Simulation summary

GGA-PBEsol predicts that a neutral aluminum-site vacancy (V_Al) (site 2 of 3) in Ti3CuAl2 (No. 10) (24-atom cell, chemical potentials of the pure elements) has an E_f of 2.85 eV.
GGA-PBEsol predicts that a neutral Mn vacancy in TiMn2Sb (Fm-3m) (32-atom cell, from the pure elements) has an E_f of 0.41 eV.
GGA-PBEsol predicts that neutral antisite germanium on the lead sublattice (Ge_Pb) in PbGe3 (No. 115) (32-atom cell, Ge-rich growth conditions) has an E_f of 0.15 eV.
GGA-PBEsol gives a neutral calcium-site vacancy (V_Ca) (next to 6 Ag and 12 Zn) in Ca2Ag5Zn5 (No. 47) (24-atom cell, chemical potentials of the pure elements) an E_f of 2.58 eV.
GGA-PBEsol predicts that a neutral Zr vacancy (14-fold site) in Zr3ZnN (Cmcm) (30-atom cell, from the pure elements) has an E_f of 3.71 eV.
HSE gives neutral antisite silicon on the cobalt sublattice (Si_Co) (next to 3 Ge, 8 Ni and 2 Si) in ordered CoNi3Si0.5Ge1.5 (No. 6) (24-atom cell, chemical potentials of the pure elements) (remark: doubtful: it includes the strain energy of another functional's geometry) an E_f of 0.37 eV.
GGA-PBEsol gives a neutral indium-site vacancy (V_In) (8-fold site) in Ca3Zn8In3 (No. 12) (28-atom cell, chemical potentials of the pure elements) an E_f of 1.35 eV.
SevenNet-0 (machine-learned potential) gives a neutral Zn vacancy (site 3 of 3) in La2Zn4Ga3Sn (P-4m2) (30-atom cell, from the pure elements) an E_f of 0.32 eV.
r2SCAN+D3(BJ) predicts that neutral hydrogen at an interstitial site (H_i) in Ca2Ir2GaSi (No. 99) (24-atom cell, chemical potentials of the pure elements) has an E_f of -0.46 eV.
r²SCAN gives neutral antisite antimony on the arsenic sublattice (Sb_As) (site 3 of 3) in Ga3As2Sb (No. 115) (24-atom cell, chemical potentials of the pure elements) an E_f of 0.58 eV.
vdW-DF2 gives neutral antisite palladium on the cobalt sublattice (Pd_Co) in CoPdNiSi6 (No. 156) (36-atom cell, chemical potentials of the pure elements) (remark: doubtful: it includes the strain energy of another functional's geometry) an E_f of 2.46 eV.
r²SCAN gives neutral nitrogen at an interstitial site (N_i) in PdAu3Cu2In3 (No. 189) (27-atom cell, chemical potentials of the pure elements) an E_f of 2.17 eV.
r²SCAN predicts that a neutral Zn-on-Sc antisite (next to 3 Sc, 1 Y and 12 Zn) in YSc3Zn8 (P3m1) (36-atom cell, from the pure elements) has an E_f of 0.74 eV.
r2SCAN+D3(BJ)-ATM predicts that neutral antisite yttrium on the hafnium sublattice (Y_Hf) in MgY2HfO6 (No. 146) (40-atom cell, chemical potentials of the pure elements) (remark: doubtful: it includes the strain energy of another functional's geometry) has an E_f of 3.67 eV.
r²SCAN gives a neutral tellurium-site vacancy (V_Te) in AuBi2Te (No. 166) (28-atom cell, chemical potentials of the pure elements) (remark: doubtful) an E_f of 0.75 eV.
r²SCAN predicts that a neutral Se-on-Pt antisite in TiPtS2Se2 (Pm) (24-atom cell, from the pure elements) (remark: doubtful: it includes the strain energy of another functional's geometry) has an E_f of 2.26 eV.
PET-OMat-S (machine-learned potential) predicts that a neutral V-on-Ta antisite (site 1 of 2) in VTa4NbC6 (P-3m1) (48-atom cell, from the pure elements) has an E_f of 0.55 eV.
r2SCAN-L predicts that a neutral Hf vacancy (next to 3 Ge and 10 Hf) in Hf3Ge (P1) (32-atom cell, Hf-rich) (remark: doubtful: it includes the strain energy of another functional's geometry) has an E_f of 2.92 eV.
r2SCAN+SOC predicts that a neutral native tungsten interstitial (W_i) in WSn3S5Se3 (No. 8) (24-atom cell, chemical potentials of the pure elements) (remark: doubtful: it includes the strain energy of another functional's geometry) has an E_f of -0.22 eV.
HSE predicts that a neutral Ti vacancy in HfTiCu2Ge4 (P4mm) (32-atom cell, from the pure elements) (remark: doubtful: it includes the strain energy of another functional's geometry) has an E_f of 3.27 eV.
r²SCAN predicts that a neutral nitrogen-site vacancy (V_N) in BaCuN (No. 131) (24-atom cell, chemical potentials of the pure elements) has an E_f of 1.87 eV.
r²SCAN predicts that a neutral O vacancy in Lu5Si3O (Fmmm) (36-atom cell, from the pure elements) has an E_f of 6.45 eV.
vdW-DF predicts that a neutral scandium-site vacancy (V_Sc) in ScNi2Au (No. 123) (32-atom cell, chemical potentials of the pure elements) (remark: doubtful: it includes the strain energy of another functional's geometry) has an E_f of 2.71 eV.
HSE gives neutral antisite aluminum on the silver sublattice (Al_Ag) (site 1 of 3) in Au2Ag5Al (No. 55) (32-atom cell, chemical potentials of the pure elements) (remark: doubtful: it includes the strain energy of another functional's geometry) an E_f of -0.23 eV.
rev-vdW-DF2 gives a neutral niobium-site vacancy (V_Nb) (site 1 of 2) in SnHfNb2S8 (No. 10) (24-atom cell, chemical potentials of the pure elements) (remark: doubtful: it includes the strain energy of another functional's geometry) an E_f of 4.48 eV.
r2SCAN+rVV10 predicts that a neutral Mn vacancy in Ba2IrMnO6 (Fm-3m) (40-atom cell, from the pure elements) has an E_f of 4.97 eV.
PET-OMat-S (machine-learned potential) gives neutral antisite iridium on the gallium sublattice (Ir_Ga) in Hf5IrGa2 (No. 69) (32-atom cell, chemical potentials of the pure elements) an E_f of -0.92 eV.
r²SCAN gives a neutral O vacancy (next to 2 Ga and 1 Ta) in GaTaO4 (Pnc2) (24-atom cell, from the pure elements) an E_f of 5.36 eV.
r²SCAN gives a neutral strontium-site vacancy (V_Sr) (16-fold site) in Sr3PtPd8 (No. 12) (36-atom cell, chemical potentials of the pure elements) an E_f of 3.10 eV.
SG4 predicts that neutral antisite palladium on the scandium sublattice (Pd_Sc) (site 2 of 2) in Sc3Pd12Sb (No. 123) (32-atom cell, chemical potentials of the pure elements) (remark: doubtful: it includes the strain energy of another functional's geometry) has an E_f of 3.50 eV.
MACE-MPA-0 (machine-learned potential) gives a neutral germanium-site vacancy (V_Ge) (site 1 of 2) in Sn5C3Ge2 (No. 156) (30-atom cell, chemical potentials of the pure elements) an E_f of -0.40 eV.
TM predicts that a neutral Sb-on-In antisite in InGa3P3Sb (Pmm2) (32-atom cell, from the pure elements) (remark: doubtful: it includes the strain energy of another functional's geometry) has an E_f of 1.21 eV.